crystal; space group; system; functional; result
orthorhombic CrNb2CN2(010); Imm2, No. 44; 8.6 Å film; r2SCAN meta-GGA; "electronic DOS in a window of about ±0.2 eV centered on the Fermi energy 0.377 states/eV per atom; spin polarization around the Fermi energy 27.14 %; largest on-site spin moment 3.303 μB"
WMoSe2Te2; P-6m2; neutral W interstitial, 24-atom cell, from the pure elements; rev-vdW-DF2; E_f 4.32 eV
trigonal ordered Hg0.5Zn0.5S(11-20); P3m1, No. 156; 6.0 Å film; HSE06@PBE; electron affinity 4.01 eV
monoclinic NaLiAl2O4(010); C2/m, No. 12; 7.1 Å film; HSE06@PBE; calculated band gap E_g 4.77 eV